First-principles data

PBEsol+SOC run on Ce2SeH4 (#166) finished: density of states within about 0.2 eV of the Fermi level = 1.933 states/eV per atom, largest spin moment on one atom = 0.830 μB, largest orbital moment on one atom, in size = 0.677 μB
PET-OMat-S (machine-learned potential) run on UNi2Si2 (#129) finished: elastic constant C44 = 86.22 GPa, Poisson's ratio (Hill average) = 0.313, longitudinal speed of sound in a polycrystal = 4.975 km/s, transverse speed of sound in a polycrystal = 2.595 km/s, elastic Debye temperature = 352.9 K
PBEsol run on MnPd10 (#12) finished: lattice constant a = 13.94 Å, lattice constant b = 3.865 Å, lattice constant c = 6.113 Å, density = 11.70 g/cm³, mean distance to the nearest neighbour = 2.705 Å, β of the conventional cell = 105.3 °
r2SCAN run on HfZn3AlGa2 (#12), C2/m order with 33% unlike pairs finished: density = 7.237 g/cm³, mean distance to the nearest neighbour = 2.747 Å, lattice constant a = 9.937 Å, lattice constant b = 5.509 Å, lattice constant c = 9.583 Å, β of the conventional cell = 108.8 °
PBEsol run on Sc6Cu2ZnAg3 (I4mm) finished: density of states within about 0.4 eV of the Fermi level = 0.939 states/eV per atom, shear modulus (Hill average) = 37.96 GPa, Young's modulus (Hill average) = 100.2 GPa, elastic constant C11 = 146.7 GPa, elastic constant C12 = 52.09 GPa, elastic constant C13 = 78.13 GPa
WC run on Mg2Zn2SSe3 (P-421m) finished: onset of strong absorption (10 per μm) = 3.166 eV, reflectance at 589 nm = 23.38 %, refractive index at 589 nm = 2.862, extinction coefficient at 589 nm = 0.165, refractive index at 193 nm = 2.147, extinction coefficient at 193 nm = 1.827
PBEsol run on BaSrZn2Sn2 (#164), -2.4% biaxial strain in the (0001) plane finished: volume = 28 Å³ per atom
r2SCAN run on C4H10Se (#1), +1.5% biaxial strain in the (010) plane, other dimensions held finished: hole mass (harmonic mean over directions) = 4.354 m_e
HSE06 run on HfRh5 (#65), -0.5% biaxial strain in the (001) plane finished: calculated band gap = 0.0 eV
HSE06 run on Pb3P2Se6 (#147), +1% uniaxial strain along [1-100] finished: calculated band gap = 1.3 eV
HSE06 run on MgZnSn2P4O16 (C2/m), -1.5% biaxial strain in the (001) plane finished: calculated band gap = 4.9 eV
r2SCAN run on Ta4AlSn (#97), on the lattice of Ta4AlGe finished: density of states within about 0.2 eV of the Fermi level = 0.592 states/eV per atom